crystal & space group & case & theory & remark & result \\
\hline
tetragonal YCr2Ge2 & I4/mmm & - & SCAN & doubtful: it includes the strain energy of another functional's geometry & ΔHf -0.63 eV per atom \\
tetragonal Nb4W & I4/m & - & r2SCAN+SOC & - & atomic volume 17.5 Å3/atom \\
orthorhombic Mg2AgF5 & Cmcm & (001) in-plane biaxial strain of +2% & hybrid DFT (HSE06) & - & a-axis lattice constant 3.974 angstrom; unit cell dimension b 10.52 angstrom; lattice parameter c 9.943 angstrom; crystal density 4.018 g/cm³; ⟨dNN⟩ 2.055 angstrom; shortest bond length from Ag to its first coordination sphere 2.436 angstrom \\
TiNiSi4 & F222 & on the lattice of TiNiGe4 & vdW-DF & - & electronic DOS in a window of about ±0.2 eV centered on the Fermi energy 0.566 states/eV per atom \\
orthorhombic InB6N4As3 & Imm2 & (010) biaxial strain, ε∥ = -2.4%, ε⊥ = 0 & PET-OMAD-S (machine-learned potential) & - & strain energy 18.57 meV atom⁻¹; mean in-plane stress σ∥ (positive = tensile) -12.80 GPa \\
tetragonal MgNa2SiSe4 & I-42m & - & PET-OMat-S (machine-learned potential) & - & shear modulus (VRH average) 6.78 GPa; Young's modulus E in the Hill approximation 18.97 GPa; elastic modulus C11 39.33 GPa; elastic modulus C12 30.32 GPa; elastic modulus C13 21.85 GPa; elastic modulus C33 52.69 GPa \\
CrRu3 & Pm-3m & - & DFT (r2SCAN) & - & crystal density 11.23 g/cm³; ⟨dNN⟩ 2.648 angstrom; a-axis lattice constant 3.745 angstrom; mean bond length between the Ru site and its 12 nearest neighbours 2.648 angstrom \\
orthorhombic RhN2 (rhodium dinitride) & Pnnm & - & DFT (r2SCAN) & - & electronic DOS in a window of about ±0.2 eV centered on the Fermi energy 0.529 states/eV per atom \\